Formula & Symmetry & Case & Theory & Remark & Result \\
\hline
orthorhombic VZn5Pt3 & Imm2, #44 & - & vdW-DF2 & doubtful: it includes the strain energy of another functional's geometry & excess enthalpy over a mechanical mixture of I4/mmm VZn8 and I4/mmm VPt8 -294.9 meV per atom \\
orthorhombic MgVO3 & Cmcm, #63 & Ta atom occupying a vanadium lattice site (Ta_V), 1 out of 6 & HSE06 hybrid DFT & doubtful & calculated largest gap near EF 2.825 eV \\
monoclinic MgCd3SSe3 & Cm, #8 & - & r2SCAN meta-GGA & - & lattice parameter along the a axis 15.71 angstrom; b-axis lattice constant 4.269 angstrom; cell parameter along the c axis 7.369 angstrom \\
hexagonal Bi2AlZr3Hf3 & P-62m & neutral Al-on-Bi antisite defect, 27-site supercell & HSE12s & - & mean density of states in a window of roughly ±0.4 eV centred on EF 0.455 states/eV per atom \\
(101)-oriented tetragonal Ba3Ca4 surface & I4/mmm, #139 & 9.2 Å slab & DFT (PBEsol) & - & work function Φ 2.62 eV \\
BaLa2Co & R3m & - & r2SCAN meta-GGA & - & min. optical phonon freq. at Γ (imag. as negative) 22.97 cm-1 \\
YPtGa4 & Cmcm & - & DFT (PBEsol) & without LO-TO splitting & highest Γ-point phonon frequency 254 cm-1 \\
(010)-oriented monoclinic Sr2HfBiO6 surface & P2_1/c, #14 & 8.9 Å slab & HSE06 hybrid DFT & doubtful: a missing or small moment may come from starting with too little spin, or none & mean density of states in a window of roughly ±0.2 eV centred on EF 0.183 states/eV per atom \\
monoclinic Cu2HgSiS3Te & Cm, #8 & Cd atom occupying a Hg lattice site (Cd_Hg), 1 out of 4 & B1WC & - & calculated largest gap near EF 1.325 eV; calculated occupied-unoccupied gap 1.325 eV \\
monoclinic sodium permanganate & P2_1/c, #14 & Cr atom occupying a Mn lattice site (Cr_Mn), 1 out of 4 & r2SCAN meta-GGA & - & substitution energy E_sub -0.50 eV \\
IrSn & P-3m1 & Lu substituting for Ir, 1 in 18 & optB88-vdW & - & mean density of states in a window of roughly ±0.4 eV centred on EF 0.446 states/eV per atom \\
monoclinic MoVSe2Te2 & Pm, #6 & isolated sheet, thickness 1 layer & r2SCAN meta-GGA & doubtful: it includes the strain energy of another functional's geometry & ΔEf -0.50 eV atom⁻¹ \\
(100)-oriented tetragonal YPt2Cu surface & I4/mmm, #139 & 4.1 Å slab & HSE06 hybrid DFT & - & work function Φ 3.69 eV \\
monoclinic Zn2Si3O8 & C2/m, #12 & H atom occupying an O lattice site (H_O) (site 1 of 4), 1 out of 24 & SevenNet-0 (machine-learned potential) & - & substitution energy E_sub 4.13 eV \\
HfZr2Ti2N5 & Immm & (001) surface, 15.6 Å film & DFT (PBEsol) & doubtful & mean density of states in a window of roughly ±0.2 eV centred on EF 0.458 states/eV per atom \\
monoclinic In3Ga3S2Te4 & Cm, #8 & isolated sheet, thickness 1 layer & MS-PBEl & - & valence band maximum below the vacuum level 5.28 eV \\
tetragonal Fe9Se2S6 & I4/mmm, #139 & - & SOGGA & doubtful: it includes the strain energy of another functional's geometry & excess enthalpy over a mechanical mixture of Fm-3m Fe9Se8 and Fm-3m Fe9S8 -2.205 meV per atom \\
layered perovskite potassium tetrafluoronickelate(II) & - & (001) surface, 13.0 Å slab & DFT (PBEsol) & not the ground state & net magnetization 0.29 μB/atom \\
orthorhombic HfTiSi2O8 & Immm, #71 & - & HSE06 hybrid DFT & - & lattice parameter along the a axis 5.735 angstrom; b-axis lattice constant 6.248 angstrom; cell parameter along the c axis 6.416 angstrom; D_calc 5.930 g/cc; average distance from each atom to its closest neighbor 1.831 angstrom; shortest interatomic contact 1.781 angstrom \\
CrPdAu2 & P4/mmm & neutral Pd vacancy, 32-atom cell & PBEsol+DMFT & - & maximum dynamically screened moment of a d shell in the paramagnetic state 4.412 μ_B; max. instantaneous d moment 4.486 μ_B \\
Nb4VSn2 & R-3m & - & DFT (PBEsol) & without LO-TO splitting & highest Γ-point phonon frequency 269 cm-1 \\
trigonal HfZrCN & P3m1, #156 & S atom occupying a N lattice site (S_N) (site 1 of 3), 1 out of 9 & DFT (PBEsol) & - & mean density of states in a window of roughly ±0.4 eV centred on EF 0.241 states/eV per atom \\
MoPt2Cu & P4/mmm & (110) surface, 3.9 Å film & HISS & doubtful & mean density of states in a window of roughly ±0.2 eV centred on EF 0.611 states/eV per atom \\
tetragonal Ru2Ni3PtAl6 & P4/mmm, #123 & Fe atom occupying a Ru lattice site (Fe_Ru), 1 out of 8 & r2SCAN meta-GGA & - & lattice parameter along the a axis 2.999 angstrom; cell parameter along the c axis 16.93 angstrom; avg. dopant–NN distance (14 neighbors) 2.687 angstrom; relative change in volume per atom -0.601 % \\